With WC, we obtain for a titanium atom occupying a hafnium lattice site (Ti(Hf)) in cubic Cr4HfZr (space group F-43m, no. 216) (1 in 4) a D(E) averaged from about 0.4 eV below to about 0.4 eV above EF of 0.805 states/eV per atom.
Calculations on Sb substituting for Nb (site 1 of 2) in ZrNb2VN4 (space group Pmm2) (25% Sb) with PBEsol yield a D(E) averaged from about 0.4 eV below to about 0.4 eV above EF of 0.339 states/eV per atom.
Calculations on Mg2Ga2Al3 (space group C2/m) with LDA yield a D(E) averaged from about 0.4 eV below to about 0.4 eV above EF of 0.312 states/eV per atom.
Calculations on orthorhombic Al13Mg3 (space group Amm2, no. 38) with PBEsol yield a D(E) averaged from about 0.4 eV below to about 0.4 eV above EF of 0.360 states/eV per atom.
With r2SCAN, we obtain for tetragonal CoMn2Ni (space group I-4m2, no. 119) (remark: doubtful: it relaxed to a cell whose proportions differ from the given one's by over 8%) a D(E) averaged from about 0.4 eV below to about 0.4 eV above EF of 0.777 states/eV per atom, a spin polarisation in the vicinity of the Fermi level of -42.16 % and a largest local magnetic moment (spin contribution) of 3.672 Bohr magnetons.
With HSE06, we obtain for a lithium atom occupying a tin lattice site (Li(Sn)) (site 1 of 3) in orthorhombic AuSb3Sn4 (space group Pmn21, no. 31) (1 in 16) a D(E) averaged from about 0.4 eV below to about 0.4 eV above EF of 0.154 states/eV per atom.
Calculations on tetragonal CoSn4 (space group I41/acd, no. 142) with BEEF-vdW yield a D(E) averaged from about 0.4 eV below to about 0.4 eV above EF of 0.483 states/eV per atom.
With MS-PBEl, we obtain for a neutral rhodium-site vacancy (V(Rh)) in orthorhombic Al8Rh2Ti (space group Immm, no. 71) (33-atom cell) a D(E) averaged from about 0.4 eV below to about 0.4 eV above EF of 0.343 states/eV per atom.
With r2SCAN, we obtain for orthorhombic Hf2NiSi3 (space group Fmmm, no. 69) a D(E) averaged from about 0.4 eV below to about 0.4 eV above EF of 0.240 states/eV per atom.
Calculations on Zr2AuAg (space group P4/mmm) with MS1 yield a D(E) averaged from about 0.4 eV below to about 0.4 eV above EF of 1.016 states/eV per atom.
With HSE06, we obtain for a hafnium atom occupying a scandium lattice site (Hf(Sc)) (9-fold site) in orthorhombic SbSc5Si2 (space group Fmmm, no. 69) (1 in 20) a D(E) averaged from about 0.4 eV below to about 0.4 eV above EF of 0.820 states/eV per atom.
Calculations on Ag substituting for Pd (site 1 of 4) in Pd9Al2Bi (space group P4/mmm) (1 in 36) with PBEsol yield a D(E) averaged from about 0.4 eV below to about 0.4 eV above EF of 0.549 states/eV per atom.